{"compound": "Lu2Rh2O7", "space_group": "Fd-3m", "method": "r²SCAN", "real part of the dielectric function at 633 nm": 5.9, "imaginary dielectric function ε2(633 nm)": 0.67}